{"formula": "β-Si3N4(10-10) surface terminated with 4.5 NH2 and 4.5 NH per nm²", "case": "band of the N-H stretch of weakly hydrogen-bonded NH bonded to two Si (3 modes per cell) at the reacting site after the step N-H* + HfCl4 → N-HfCl3* + HCl, 1.3 nm² cell", "xc": "rev-vdW-DF2", "remark": "the product may have lower forms", "mean bond length ⟨r⟩ of the stretching bonds [Å]": 1.024}
{"formula": "low-cristobalite SiO2(101) (single-silanol coverage: 4.9 nm⁻²)", "case": "band of the Si-O stretch of OH bonded to Si (the higher in wavenumber of 2 such; one mode per cell) at the reacting site after the step O-SiMe3* + SiH(NMe2)3 → O-SiH(NMe2)2* + SiMe3(NMe2) (earlier: SiMe3(NMe2) binds at O-H and loses NMe2 as HNMe2), 1.6 nm² cell", "xc": "r2SCAN+rVV10", "remark": "the product may have lower forms", "mean bond length ⟨r⟩ of the stretching bonds [Å]": 1.610, "Cartesian interatomic force constant along the bond [eV/Å²]": 27.9}
{"formula": "surface-hydroxylated α-Al2O3(0001) with bridge-bonded OH at an areal density of 15.3 nm⁻²", "case": "band of the symmetric Hf-O stretch of OH bonded to Hf (mixed with the bend of OH bonded to Hf; antisymmetric Al-O stretch of OH bonded to two Al; one mode per cell) at the reacting site after the step O-H* + O-Hf(OH)3* → (O)2Hf(OH)2* + H2O (earlier: HfCl4 binds at O-H and loses Cl as HCl, then H2O replaces the grafted group's Cl with OH, releasing HCl (three times)), 1.4 nm² cell", "xc": "r2SCAN+rVV10", "remark": "the product may have lower forms", "mean bond length ⟨r⟩ of the stretching bonds [Å]": 1.997, "Cartesian interatomic force constant along the bond [eV/Å²]": 17.5}
{"formula": "hydroxylated monoclinic HfO2(-111), with 2.3 terminal OH and 2.3 bridging OH per nm²", "case": "band of the O-H stretch of weakly hydrogen-bonded OH bonded to Hf (one mode per cell) at the reacting site after the step O-H* + RuCp2 → O-Ru(C5H5)* + CpH, 1.3 nm² cell", "xc": "rev-vdW-DF2", "remark": "the product may have lower forms", "mean bond length ⟨r⟩ of the stretching bonds [Å]": 0.974}
{"formula": "Si(110) with adsorbed H covering the rest of the surface", "case": "band of the As-H stretch of AsH2 bonded to Ge (one mode per cell) at the reacting site after the step AsH3(g) → AsH2* + H* (at two bonded surface atoms (bare Ge and bare Ge)), 1.3 nm² cell", "xc": "rev-vdW-DF2", "remark": "the product may have lower forms", "mean bond length ⟨r⟩ of the stretching bonds [Å]": 1.530}
{"formula": "clean (110) surface of tungsten", "case": "band of the antisymmetric N-C stretch of CH3 bonded to N (mixed with the rock of CH3 bonded to N; the higher in wavenumber of 2 such; one mode per cell) at the reacting site after the step SiMe3(NMe2) → SiMe3* + NMe2*, 1.1 nm² cell", "xc": "rev-vdW-DF2", "remark": "the product may have lower forms", "mean bond length ⟨r⟩ of the stretching bonds [Å]": 1.478}
{"formula": "clean (110) surface of molybdenum", "case": "band of the Ti-Cl stretch of Cl bonded to Mo and Ti (one mode per cell) at the reacting site after the step TiCl3* → TiCl2* + Cl* (earlier: TiCl4 dissociates at its bond to Cl), 1.1 nm² cell", "xc": "r2SCAN+rVV10", "remark": "the product may have lower forms", "mean bond length ⟨r⟩ of the stretching bonds [Å]": 2.318, "Cartesian interatomic force constant along the bond [eV/Å²]": 7.8, "share of the assigned vibration in the band [%]": 67}